Simulation summary

CuHf₄Zn₃ (P4/mmm) | HSEsol | density of states within about 0.4 eV of the Fermi level: 0.544 states/eV per atom
Mg3NiO4 (Cmmm), neutral Ni vacancy, 32-atom cell | DFT-PBEsol | net spin moment of the cell: 4 μB | largest spin moment on one atom: 1.114 μB
Mn₃P, (001)-oriented slab, slab thickness of about 9 Å | PBEsol+DMFT (remark: not the ground state) | calculated band gap: 0.00 eV
C₆Hf₂Ta₃V (C2/m) | DFT-r2SCAN | shortest distance between two atoms: 2.163 Å
AlSb₃Zr₅ (P6₃/mcm), neutral Zr-on-Al antisite, 36-atom supercell | DFT-r2SCAN | mean outward shift of the defect site's first shell of neighbours: 0.096 Å | largest shift of a host atom: 0.139 Å
ordered ZrTa₀.₅Nb₀.₅Se₂Te₂ (C2/m) | optB88-vdW (remark: doubtful: it includes the strain energy of another functional's geometry) | formation energy: -0.93 eV per atom
Ta2Te3 (C2/m), sheet, 2 layers | rVV10 | density of states within about 0.2 eV of the Fermi level: 0.472 states/eV per atom
Bi₂NTi₆ (P-3m1), neutral H interstitial, 27-atom supercell | DFT-PBEsol | density of states within about 0.4 eV of the Fermi level: 0.963 states/eV per atom
Al₂Cu₄ScTi (P4/mmm), Si at the Al position (14-fold site), 1 of 8 replaced | DFT-HSE06 (remark: doubtful: it includes the strain energy of another functional's geometry) | substitution energy: 0.43 eV
Si6CGe5 (C222), Ga substituting for Si (next to 1 C), 1 in 12 | r²SCAN+rVV10 | substitution energy: 0.12 eV
HfNbS₈Sn₂ (Pm), isolated sheet, 2-layer-thick film | r²SCAN+D3(BJ) | mean distance to the nearest neighbour: 2.517 Å | height between the outermost atoms: 8.905 Å | mean spacing of the layers: 5.891 Å
AuCoNa₂O₄ (Amm2), (010) slab, slab thickness = 3.6 Å | DFT-PBEsol (remark: not the ground state) | ionization energy: 3.80 eV
InGa3TeSe3 (P3m1), Cl substituting for Se (site 2 of 3), 1 in 12 | r²SCAN+D3(BJ) (remark: doubtful: the moment doesn't fit the electron count, so bands are partly filled on this k-mesh) | net spin moment of the cell: 0.556 μB | largest spin moment on one atom: 0.056 μB
KInI3 (R3) | DFT-r2SCAN | formation energy: -1.16 eV per atom
AsNi₂Sn (Pmmn), (001) slab, slab thickness = 19.5 Å | DFT-r2SCAN | work function: 4.50 eV
AlAs₇Ga₅In (R3m), neutral F interstitial, 42-atom supercell | DFT-PBEsol | calculated gap between filled and empty levels: 0.000 eV
Ag₂Co₅Ni (Cm), neutral Co vacancy (site 1 of 5), 24-atom cell, μ_i = μ_i(pure element) | DFT-HSE06 (remark: doubtful: it includes the strain energy of another functional's geometry) | formation energy: 0.35 eV
Ag₁₂GaZn₃ (P4/mmm), neutral Ag vacancy (site 5 of 5), 32-atom supercell | DFT-HSE06 | density of states within about 0.4 eV of the Fermi level: 0.242 states/eV per atom
RhGe4 (P3121), (10-10) surface, 3.6 Å film | PET-OMat-S (machine-learned potential) | surface energy: 0.85 J/m²
La2Zn2AsSbO2 (P4mm) | rVV10 | calculated gap between filled and empty levels: 0.032 eV
Ga8P6AsSb (Amm2), N substituting for P (site 3 of 3), 16.7% N | DFT-HSE06 | calculated widest gap near the Fermi level: 0.243 eV | calculated gap between filled and empty levels: 0.243 eV
Cd₃GaPd₈ (P1) | DFT-r2SCAN | formation energy: -0.42 eV per atom
ilmenite-type LiNbO3 (R-3), Er substituting for Nb, 1 in 8 | DFT-PBEsol (remark: doubtful: the cells may differ in a second way, such as a distortion that only some of them made, so their differences needn't come from the stated change) | lattice constant a: 5.242 Å | lattice constant c: 14.17 Å | mean distance from the doped site to its 6 nearest neighbours: 2.121 Å | change in volume per atom: 1.638 %
IrMoTaTi (F-43m) | DFT-PBEsol | formation energy: -0.58 eV per atom
ordered GaAs₀.₅Sb₀.₅ (P1) | optB88-vdW | calculated gap between filled and empty levels: 0.000 eV
Hf₅Ru₆Sn (Immm), (001) slab, slab thickness = 6.8 Å | DFT-PBEsol | work function: 4.58 eV
Co₅Mn₃Ni₂ (P4/mmm), (110) slab, slab thickness = 5.2 Å | BEEF-vdW (remark: not the ground state) | density of states within about 0.2 eV of the Fermi level: 1.094 states/eV per atom | spin polarisation near the Fermi level: -56.14 % | largest spin moment on one atom: 3.851 μB
Cu₂GaHf₂ (P4/mbm), Sn at the Ga position, 1 of 6 replaced | DFT-HSE06 (remark: doubtful: it includes the strain energy of another functional's geometry) | substitution energy: -0.20 eV
O₆Pd₂Zr (P-31m), (11-20) slab, slab thickness = 7.6 Å | DFT-PBEsol | work function: 6.50 eV
Al₂CuNiRu (I4mm), (100) slab, slab thickness = 7.4 Å | DFT-HSE06 | calculated band gap: 0.00 eV
Al₅Co₄Rh (P4/mmm), Ni at the Rh position, 1 of 4 replaced | PET-OMat-S (machine-learned potential) | substitution energy: 0.90 eV
H₆K₂NiPd (P-3m1), (11-20) slab, slab thickness = 8.4 Å | DFT-r2SCAN | work function: 2.45 eV